First-principles data

DFT (PBEsol) predicts that orthorhombic MgNiSi in Pnma has a Debye temperature from elastic constants of 494.6 K.

r2SCAN+D3(BJ)-ATM gives tetragonal BeAg2SnSe4 in I-4 a calculated largest Eg near the Fermi energy of 0.921 eV and a calculated energy gap between occupied and unoccupied states of 0.921 eV.

WC gives a neutral Cu-on-Al antisite defect (CuAl) (site 3 of 3) in tetragonal La2AgCu3Al4 in P-4m2 (30-atom cell, from the pure elements) (remark: doubtful: it includes the strain energy of another functional's geometry) a defect formation enthalpy ΔHf of 1.18 eV.

vdW-DF2 gives a neutral H interstitial defect (H_i) in hexagonal FePt3 in P6_3/mmc (24-atom cell, Pt-rich) (remark: doubtful: it includes the strain energy of another functional's geometry) a defect formation enthalpy ΔHf of 1.34 eV.

PBEsol+DMFT gives trigonal ScCo2ZnGe2(11-20) in P-3m1 (4.0 Å film) a calculated Eg of 0.00 eV.

SOGGA gives a Sb-for-Si substitution (SbSi) (site 2 of 2) in tetragonal MgHgSi2As4 in I-4 (1 in 16) (remark: doubtful: the k-mesh, or the interpolation on it, may be too coarse) a ΔE_sub of 1.27 eV.

rev-vdW-DF2 gives monoclinic Pt2Se3S in C2/m an average distance d_avg from S to the 3 nearest atoms of 2.439 Å.

rev-vdW-DF2 predicts that a sheet of Ge2SeTe in R3m (2 layers) has an average distance from each atom to its closest neighbor of 2.687 Å, a thickness between the outermost atoms of 13.48 Å and an average interlayer spacing of 8.167 Å.

HSE06 hybrid DFT predicts that rhombohedral NaLi4NBr2(11-20) in R-3m (3.8 Å film) has a surface energy σ of 0.22 J m-2.

HSE06 hybrid DFT predicts that a Mo-for-Ga substitution (MoGa) (4-fold site) in α-Ga4GeO8 (8.33% Mo) has a calculated largest Eg near the Fermi energy of 2.956 eV, a calculated energy gap between occupied and unoccupied states of 1.009 eV, a total magnetic moment per cell of 1 μ_B and a largest local magnetic moment (spin contribution) of 0.581 μ_B.

HSE06 hybrid DFT predicts that Te substituting for Se in CaSeO4 in Cmce (1 in 4) has a cell parameter a of 7.269 Å, a lattice parameter b of 14.57 Å, a cell length c of 6.545 Å, an average of the 4 shortest interatomic distances from the doping site of 1.803 Å and a volumetric strain based on volume per atom of 3.104 %.

HSE12s predicts that a Sn-for-Mg substitution (SnMg) (13-fold site) in hexagonal Mg2Ga in P-62c (2.78% Sn) has a near-Fermi-level density of states (DOS, window half-width ≈ 0.4 eV) of 0.296 states/eV per atom.

r2SCAN meta-GGA gives tetragonal Sc4CoNi3(110) in P4/mmm (4.4 Å film) a work function Φ of 3.38 eV.

HSE06 hybrid DFT gives rhombohedral SrLaAsS in R3m a volume of 28.9 Å^3/atom.

r2SCAN meta-GGA gives the (11-20) surface of MgPbS2 in R-3m (7.8 Å film) a surface energy σ of 0.42 J m-2.

HSE06 hybrid DFT gives tetragonal Ti5Ru4Ga in P4/mmm (remark: doubtful: it includes the strain energy of another functional's geometry) an E_f of -0.86 eV/atom.

HSE06 hybrid DFT gives a neutral Te-site vacancy (VTe) (site 1 of 5) in triclinic W3MoS3Te5 in P1 (24-atom cell, from the pure elements) (remark: doubtful: it includes the strain energy of another functional's geometry) a defect formation enthalpy ΔHf of 2.59 eV.

HSE06 hybrid DFT gives a Nb-for-Hf substitution (NbHf) in a sheet of HfTiS4 (1 in 6) a calculated largest Eg near the Fermi energy of 0.940 eV and a calculated energy gap between occupied and unoccupied states of 0.000 eV.

HSE06 hybrid DFT predicts that a neutral Cd-site vacancy (VCd) (site 3 of 3) in triclinic Cd3HgZnS5 in P1 (30-atom cell) (remark: doubtful: the run may have ended in a false, metastable or unconverged electronic or spin state) has a calculated largest Eg near the Fermi energy of 1.833 eV and a calculated energy gap between occupied and unoccupied states of 0.000 eV.

HSE06+D3 predicts that MgMn2O8 in P-3m1 (remark: doubtful: it relaxed to a cell whose proportions differ from the given one's by over 8%) has a calculated lowest direct bandgap of 3.055 eV and a hole eff. mass (directional harmonic avg.) of 3.047 mₑ.

LC-ωPBE predicts that orthorhombic KGa in Pnma (remark: doubtful) has a calculated largest Eg near the Fermi energy of 2.764 eV and a calculated energy gap between occupied and unoccupied states of 2.764 eV.

HSE06 hybrid DFT gives monoclinic CoPdMnNi in C2/m a magnetization M of 1.78 μB per atom.

MACE-MPA-0 (machine-learned potential) predicts that a neutral Cu-on-Co antisite defect (CuCo) (next to 2 Ag, 4 Co and 6 Cu) in monoclinic Co3Ag2Cu3 in Cm (24-atom cell, from the pure elements) has a defect formation enthalpy ΔHf of -0.19 eV.

HSE12 predicts that orthorhombic Ta5Co(010) in Cmmm (13.3 Å film) (remark: doubtful: it includes the strain energy of another functional's geometry) has a surface energy σ of 2.83 J m-2.

LAK predicts that cubic RaTe (radium telluride) in Fm-3m (remark: doubtful: it includes the strain energy of another functional's geometry) has an E_f of -1.87 eV/atom.

DFT (PBEsol) predicts that VCr2Co5 in I4/mmm has a volume of 10.5 Å^3/atom.

HSE06+D3(BJ) gives a 2D sheet of monoclinic Zr2NbTe6 in C2/m (2 layers) a calculated Eg of 0.00 eV.

r2SCAN meta-GGA gives Ba4La3YTe8 in R-3m a near-Fermi-level density of states (DOS, window half-width ≈ 0.4 eV) of 0.527 states/eV per atom.

HSE06 hybrid DFT predicts that a neutral Al vacancy (site 1 of 6) in Ru3NiAl6 in Amm2 (30-atom cell) (remark: doubtful: the average over energy may be far from the value at the Fermi level itself, and can even change the other way) has a near-Fermi-level density of states (DOS, window half-width ≈ 0.4 eV) of 0.219 states/eV per atom.

DFT (PBEsol) gives a Ga-for-B substitution (GaB) (site 2 of 2) in hexagonal AlB2P3 in P6_3mc (1 in 16) a near-Fermi-level density of states (DOS, window half-width ≈ 0.4 eV) of 0.080 states/eV per atom.

HSE06 hybrid DFT gives the (010) surface of CaHOAt in C2/m (8.3 Å film) a surface energy σ of 0.25 J m-2.

MACE-MPA-0 (machine-learned potential) gives the (10-11) surface of NiSn in P6/mmm (8.3 Å film) a surface energy σ of 1.10 J m-2.